Computed values

Crystal & Space group & Case & Theory & Remark & Result \\
\hline
α-cristobalite SiO$_{2}$(101) slab with single (Q3) silanols at a coverage of 4.9 nm⁻² & - & N atom (in a molecule with no bond to the surface; bonded to H and 2 Si; accepting an H bond from O) of intact adsorbed SiMe3(NHSiMe3), 0.61 nm⁻² coverage & r2SCAN+rVV10 & - & internuclear distance of the nitrogen-hydrogen bond 1.02 Å; shortest N–Si bond length 1.76 Å; longest N–Si bond length 1.77 Å; H···A hydrogen-bond length (accepted from O) 1.76 Å; height z (z = 0 at the top heavy atom of the adsorbate-free surface) 2.4 Å \\
zinc blende SiGe & - & $\mathrm{O_{i}}$–$\mathrm{F_{i}}$ pair, an ordered alloy, charge -1, Cs symmetry, local vibrational mode: the 2nd highest of 7 found about its light atoms & PBEsol at r2SCAN's lattice & the defect has a further local mode, which wasn't calculated & vibrational wavenumber in the harmonic approximation using a cell with 64 sites and a single k point 524 cm-1 \\
the aqueous cleavage of the Ge-Ge bond of GeH2(GeH3)-GeH3 (a cluster model of germanium) by H2F3⁻ & - & 3 further explicit waters, etchant at 1 mol/L, direct path with no adduct & ωB97M-V/SMD//B3LYP-D4 & this method missed its lab check; ωB97M-V's barriers for Ge and SiGe are far above those from measured etch rates & gas-phase electronic component of the free-energy barrier at 25 °C 77.4 kJ/mol; implicit-solvent correction to the activation free energy at 25 °C 26.0 kJ/mol; zero-point component ΔE$_{ZPE}$ of the Gibbs activation energy at 25 °C -7.2 kJ/mol; thermal contribution to the activation enthalpy (excluding zero-point energy) at 25 °C 3.0 kJ/mol; entropic component of the activation free energy (−TΔS, 25 °C) 48.6 kJ/mol \\
reaction Sc(acac)3* → Sc(acac)2* + acac* on Al/Sc-terminated Al3Sc(111) & - & acac: acetylacetonate & optB88-vdW//rev-vdW-DF2 & the same calculation in rev-vdW-DF2 missed its lab check; DFT didn't follow the whole path & forward barrier E$_{a}$,fwd, referenced to the adsorbed reactant 0.58 eV; E$_{TS}$ − E(gas-phase reactant) -2.57 eV \\
La/Ta co-doped tetragonal ZrO$_{2}$ (P42/nmc) with 6.25% La and 6.25% Ta on the cation sites & - & no applied stress, one SQS realization with cell contents Zr$_{28}$La$_{2}$Ta$_{2}$O$_{64}$ & LDA & not checked against measurements & smallest of the three pseudocubic lattice parameters 5.058 Å; intermediate pseudocubic lattice constant 5.083 Å; long-axis lattice parameter of the pseudocubic cell 5.132 Å \\
unsupported 12-cation-layer slab model of the (10$\bar{1}$0) surface of α-Al$_{2}$O$_{3}$ (corundum, R$\bar{3}$c) & - & indexing cell 4.8 Å × 4.8 Å × 13.0 Å, HF uptake of 6 per 62 Å² per side & r2SCAN+rVV10 & not checked against measurements & CN_eff (cation layer 1 from the surface, two-face average) 5.4; CN_eff (cation layer 2 from the surface, two-face average) 5.8; CN_eff (cation layer 3 from the surface, two-face average) 5.8; CN_eff (cation layer 4 from the surface, two-face average) 5.8; CN_eff (cation layer 5 from the surface, two-face average) 5.8; CN_eff (cation layer 6 from the surface, two-face average) 5.8 \\
Ti_5 on clean tetragonal W$_{2}$N(001) (β-Mo$_{2}$N structure) & - & energetically preferred flat adsorption geometry & PBEsol & the surface is metastable, as it has a lower form & shortest Ti-Ti internuclear distance in the cluster 2.68 Å; d$_{min}$ to surface N 1.92 Å; net Bader charge of the cluster 3.56 e; net spin magnetization of the cluster by Hirshfeld partitioning 0.0 Bohr magnetons; adhesion energy from a single-point free-cluster reference at the supported geometry (positive if bound) 20.17 eV \\
unsupported 5-cation-layer ZrO$_{2}$ (111) slab cleaved from the monoclinic P21/c phase & - & 6 H$_{2}$O adsorbed on each surface per 49 Å² cell & one-shot HSE06 on r2SCAN+rVV10 orbitals and geometries & not checked against measurements; some molecules are loosely bound and turn easily; sensitive to the arrangement of H; the k-mesh can miss a band edge & EA (bulk band edge, mean of both faces) 1.60 eV \\
the reaction TiHBr3* + H* → TiBr3* + H2* on Al-terminated γ-TiAl(110) & - & - & rev-vdW-DF2 & this method puts whole depositions too far uphill & reaction energy at infinite separation of the adsorbed species 1.04 eV \\
the reaction CH3NCH* → CH3NC* + H* on Rh(111) & - & - & harmonic transition-state theory on optB88-vdW//rev-vdW-DF2 & the same calculation in rev-vdW-DF2 missed its lab check on barriers & lg(k$_{fwd}$/s⁻¹) at 200 °C 6.2; lg(k$_{fwd}$/s⁻¹) at 300 °C 7.5; lg(k$_{fwd}$/s⁻¹) at 400 °C 8.5; 300 °C reverse rate constant per site at unit coverages, log10(k/s⁻¹) 4.9 \\
abstraction reaction NbF$_{5}$ + CH$_{3}$ → NbF$_{4}$ + CH$_{3}$F in the gas phase & - & - & ωB97M-V//ωB97X-D3(BJ) & - & Eckart tunnelling correction κ for the highest-energy TS at 100 °C 2.3; Eckart tunnelling correction κ for the highest-energy TS at 200 °C 1.6; Eckart tunnelling correction κ for the highest-energy TS at 300 °C 1.4; Eckart tunnelling correction κ for the highest-energy TS at 400 °C 1.3 \\
hafnium zirconate & #7 & $\mathrm{N_{O}}$–$\mathrm{C_{O}}$ pair, ordered alloy, lowest-energy configuration for each charge state & DD-r2SCAN & not checked against measurements & relaxation volume of the defect with charge +1, electron chemical potential at the VBM 5.5 Å^3; relaxation volume in charge state +1 with the Fermi level at the conduction band minimum 7.6 Å^3; rate of change of the formation energy with equibiaxial tensile strain in (001), charge +1, Fermi level at the top of the valence band -316 meV/%; dE^f/dε under [100] uniaxial tension, charge state +1, E$_{F}$ = E$_{V}$ -139 meV/% \\
a-InZnO (In:Zn = 1:5) & - & H atom (of a hydroxyl; nearest O at 0.976 and 1.83 Å; its O has Zn at 1.96 Å (which has 4 O), Zn at 2.03 Å (4 O), In at 2.46 Å (4 O)) at interstitial H (charge -1; as a hydroxyl; nearest metals Zn at 2.3 Å, Zn at 2.4 Å, Zn at 2.4 Å, Zn at 2.5 Å and In at 2.8 Å) & LAK on r2SCAN geometries & such values missed their lab check, which had only other elements; a learned potential made the glass; it may ionize in a larger cell; metals trap two of the electrons, and in HSE06 such forms are almost never as stable as charge +1 & ²H quadrupolar coupling constant (C_Q) 0.256 MHz; quadrupolar asymmetry parameter η$_{Q}$ 0.07 \\
gas-phase reaction W(OiPr)6 → WH(OiPr)5 + Me2CO & - & - & r2SCAN-D4//PBE0-D3(BJ) & not checked against measurements & ΔH$_{rxn}$ at 298 K 163.0 kJ/mol \\
the reaction Ir(EtCp)(chd)(g) → Ir(s) + 35/4 C(s) + 17/4 CH4(g) & - & chd: 1,3-cyclohexadiene & r2SCAN+rVV10//rev-vdW-DF2 & this method missed its lab check, putting depositions too far uphill & electronic contribution to the reaction energy -5.75 eV; Gibbs free energy of reaction at 200 °C and 1 bar partial pressure of each gas -7.93 eV; Gibbs free energy of reaction at 300 °C and 1 bar partial pressure of each gas -8.33 eV; Gibbs free energy of reaction at 400 °C and 1 bar partial pressure of each gas -8.71 eV \\
amorphous indium gallium zinc oxide with an atomic ratio of In:Ga:Zn = 1:1:2 & - & O atom (bonded to 1 In and 3 Zn; 3.97 Å from the defect) at interstitial H (charge -1; as H on metal; nearest metals In at 1.8 Å, In at 1.9 Å, Zn at 2.2 Å, Zn at 2.9 Å and Zn at 3.2 Å) & r2SCAN & such values missed their lab check; a learned potential made the glass; usually not the lowest form at this charge; includes a lasting rearrangement of the glass & C_Q(¹⁷O) 4.21 MHz; quadrupolar asymmetry parameter η$_{Q}$ 0.47 \\